Calculated properties

- Ti3Mo5C3 [P4/mmm]: r2SCAN meta-GGA average volume per atom 13 Å^3/atom
- Sc3InB4 [P-6m2]: r2SCAN meta-GGA modulus of rigidity (G) 103 GPa, E 245 GPa